DFT-LDA gives S2Sb (C2/m) (+1% biaxial strain in the (001) plane) a strain energy of 1.206 meV per atom and a mean biaxial stress (tension positive) of 0.861 GPa. PET-OMat-S (machine-learned potential) predicts that Ba2FO3Sc (P4/nmm) (-0.8% uniaxial strain along [001]) has a strain energy of 0.286 meV per atom and a stress along the uniaxial loading direction (positive for tension) of -0.681 GPa.